Computed values

Compound; Space group; Case; Theory; Result
Li6Be2O5 (lithium beryllium oxide); #2; -; evGW0 from r²SCAN; minimum direct band gap (evGW0) 8.93 eV
CaMgSe2 (calcium magnesium selenide); #166; -; the study of doping limits (r²SCAN+rVV10, against HSE06's band edges); "E_F − E_V at the p-type doping limit -0.34 eV; CBM energy minus n-type Fermi-level pinning energy 0.37 eV; higher of the two doping limits, each measured into the gap from its band edge 0.37 eV"
Lu4GaTe3; Cmmm; -; GGA-PBEsol; "density ρ 9.22 g/cm³; energy above the convex hull of competing phases 22 meV per atom; total density of states (TDOS) at E_F 0.35 per eV per atom"
Ca4GeTeSeS3; #129; -; r²SCAN+rVV10; formation enthalpy -1.93 eV atom⁻¹
Mn2GaO6 (manganese gallium oxide); #58; neutral O vacancy, O-rich regime; r²SCAN; energy of formation 0.29 eV
KAs3O6; #82; -; HSE; "calculated E_g^dir 5.46 eV; calculated SOC-corrected band gap 5.45 eV; density ρ 2.59 g/cm³; energy above the convex hull of competing phases 46 meV per atom"
Mn3Nb7O14 (manganese niobium oxide); #63; neutral O vacancy, O-rich regime; r²SCAN; energy of formation 5.36 eV
LiAc2NbO6; P21/c; (011) surface; r²SCAN; surface energy per unit area 0.87 J m⁻²